Formula & System & Theory & Remark & Result \\
\hline
unsupported (011) nanosheet comprising 8 cationic layers of orthorhombic Pca21-HfO$_2$ & bulk P ∥ c, 1×2 cell, 3 × [OH⁻(ads) on the +P face, H⁺(ads) on the −P face] per 74 Å² cell & r2SCAN+rVV10 & not checked against measurements; includes the effect of the field from its faces' net charge; the bare film is only metastable; it may have no barrier to the lower form; only metastable & E$_{ads}$ per charge pair put on the faces of the bare film by taking up H$_2$O (negative if favourable) -2.646 eV \\
unsupported (100) nanosheet comprising 6 cationic layers of orthorhombic Pca21-ZrO$_2$ & c-axis polarization, NH-for-O substitution on both sides of the slab (1 per side, cell area 26 Å²) & one-shot HSE06 on r2SCAN+rVV10 orbitals and geometries & not checked against measurements; the bare film is only metastable & total-energy change per substitution of NH for O on the bare film, with uptake of NH$_3$ and release of H$_2$O (negative when energetically favoured) 1.065 eV \\
free-standing Hf$_{0.5}$Zr$_{0.5}$O$_2$ slab (parent phase: tetragonal P42/nmc, orientation: (101), cation layers: 5) & planes indexed in a 3.6 × 3.6 × 5.2 Å lattice, alternating hafnium and zirconium planes, oxygen adatoms bound as peroxide at 1 per 45 Å² on each face & r2SCAN+rVV10 & not checked against measurements; the bare film is only metastable & oxygen adsorption energy E$_{ads}$ per adatom in the peroxo configuration, with respect to the clean film and O$_2$ (exothermic if negative) -0.130 eV; ionization potential change ΔI compared with the bare slab (bulk valence band top to vacuum level, both faces averaged) 0.61 eV \\